DFT results

Compound & Case & Theory & Remark & Log10 of the uptake rate on TiN(100) over that on SiO2 (150 °C) & Log10 of the uptake rate on TiN(100) over that on SiO2 (250 °C) & Log10 of the uptake rate on TiN(100) over that on SiO2 (350 °C) \\
\hline
uncovered TiN(100) compared with amorphous SiO$_{2}$ having an OH density of 4.1 nm⁻² & initial uptake of RuO4 after the inhibitor HCOOH (100 Pa; a full layer wherever it stays), precursor pressure of 10 Pa & transition-state theory on r²SCAN+rVV10 (no better than guessing on published processes) & this method missed its lab check on sticking probabilities; first steps on ideal surfaces, not a film's selectivity; one patch of a glass that a learned potential made; the slab has a lower form; this approach missed its lab check on selectivity; uptake on SiO2 is rough & 5.3 & 5.0 & 4.4 \\